Simulation summary

## Co1 Pd2 (I4/mmm, No. 139)
r²SCAN results
shear modulus: 70 GPa
Young's modulus: 186 GPa

## C2 Tc3 W1 (P-6m2, No. 187)
r²SCAN results
shear modulus: 219 GPa
Young's modulus: 546 GPa

## RhCdSn (Amm2)
r²SCAN results
shear modulus: 45 GPa
Young's modulus: 119 GPa

## Ga1 Mg1 Pd2 (Fm-3m, No. 225)
r²SCAN results
shear modulus: 33.8 GPa
Young's modulus: 93.5 GPa

## NiWN2 (P63/mmc)
r²SCAN results
shear modulus: 161 GPa
Young's modulus: 408 GPa

## Zr5Cd4SnB8 (R3m)
PBEsol results
shear modulus: 87 GPa
Young's modulus: 216 GPa

## In6 Ir3 Te1 (Fmm2, No. 42)
r²SCAN results
shear modulus: 49 GPa
Young's modulus: 128 GPa

## Ge1 K1 Na1 O5 Ti1 (P4/nmm, No. 129)
r²SCAN results
shear modulus: 44 GPa
Young's modulus: 114 GPa

## hexagonal yttrium oxide sulfide
r²SCAN results
shear modulus: 71 GPa
Young's modulus: 179 GPa

## Ge1 Ni2 Zn1 (Fm-3m, No. 225)
r²SCAN results
shear modulus: 42 GPa
Young's modulus: 117 GPa

## Cu3 N12 Zr8 (R-3m, No. 166)
r²SCAN results
shear modulus: 39 GPa
Young's modulus: 110 GPa

## H16 Ru3 Sr5 (R3m, No. 160)
r²SCAN results
shear modulus: 34 GPa
Young's modulus: 85 GPa

## lanthanum monosilicide (Cmcm, No. 63)
r²SCAN results
shear modulus: 45 GPa
Young's modulus: 110 GPa

## Ga2 N2 V3 (P-6m2, No. 187)
r²SCAN results
shear modulus: 102 GPa
Young's modulus: 250 GPa

## Al1 La4 Te3 (I4/mmm, No. 139)
r²SCAN results
shear modulus: 28 GPa
Young's modulus: 72 GPa

## Cu4 Si2 Zr1 (P42/mnm, No. 136)
r²SCAN results
shear modulus: 71 GPa
Young's modulus: 184 GPa

## Ga4 Li3 Se8 (P-4, No. 81)
r2SCAN+rVV10 results
shear modulus: 9 GPa
Young's modulus: 25 GPa

## Al22 Mg7 O40 (C2, No. 5)
r²SCAN results
shear modulus: 108 GPa
Young's modulus: 272 GPa

## Ru4 Si3 Zn1 (Im-3m, No. 229)
r²SCAN results
shear modulus: 131 GPa
Young's modulus: 338 GPa

## Lu1 Os2 Re3 Ta4 (R-3m, No. 166)
r²SCAN results
shear modulus: 140 GPa
Young's modulus: 358 GPa

## ordered Cs2NiTe2.5S0.5 (Pm, No. 6)
r2SCAN+rVV10 results
shear modulus: 9 GPa
Young's modulus: 24 GPa

## TiP2 (I4/mcm)
r²SCAN results
shear modulus: 89 GPa
Young's modulus: 219 GPa

## In1 Ru2 Ta1 (Fm-3m, No. 225)
r²SCAN results
shear modulus: 124 GPa
Young's modulus: 317 GPa

## O4 Rh2 Tl1 (Pmmn, No. 59)
r²SCAN results
shear modulus: 29 GPa
Young's modulus: 77 GPa